orthorhombic BaV2O6·H2O (space group P212121) by rVV10 → bulk modulus 36 GPa
hauerite (manganese disulfide) (space group Pa-3) by vdW-DF3-opt2 → bulk modulus 149 GPa [experiment: bulk modulus 76 GPa (hauerite, powder, isothermal, static compression)]